First-principles data

one-shot HSE06 on r²SCAN+rVV10 orbitals and geometries predicts that a free-standing (001) slab of polar orthorhombic (Pca21) HfO<sub>2</sub> with 6 cation layers (P along [001], 1×2 supercell, 2 each of OH⁻ on the (+) polar surface and H⁺ on the (−) polar surface, Hf-site doping with 2 Sc plus 1 O vacancy per 52 Å² supercell, Sc in cation layer 1 counted from the (−) surface) (remark: the same calculation in r2SCAN+rVV10 missed its lab check) has a segregation energy from the film's middle (negative if favorable) of -0.266 eV per Sc.